## PdMgTe (Pnma)
r2SCAN meta-GGA results
ε′(633 nm): 10
Im(ε) at 633 nm: 9.1